Computed values

## Mg2ScSbO6 [R3]
r2SCAN meta-GGA results
calculated minimum direct band gap: 4.75 eV

## LuBiO4 [P4/nbm]
r²SCAN+rVV10 results
magnetization M: 0.0 μB per atom

## Pt3Zn [P2/m]
r2SCAN meta-GGA results
D_calc: 18.28 g/cm³
formation energy ΔE_cp relative to the most competing phases: 23 meV per atom
cohesive energy per atom: 4.97 eV per atom
total DOS at the Fermi energy: 0.67 per eV per atom

## ordered Sr0.2Ca0.8O [I4/m]
r²SCAN+rVV10 results
self-trapping energy of the hole polaron: 0.38 eV
self-trapped hole level depth: 1.09 eV

## rhodium monotelluride [R-3m]
r2SCAN meta-GGA results
magnetization M: 0.0 μB per atom

## Cu2Si2S5 [C2]
r²SCAN+rVV10 results
enthalpy of formation: -0.6 eV per atom

## BaSn(BO3)2 [R-3]
r2SCAN meta-GGA results
calculated energy band gap: 4.6 eV

## CaLuPt2 [Pm-3m]
r2SCAN meta-GGA results
cell volume per atom: 20 Å3/atom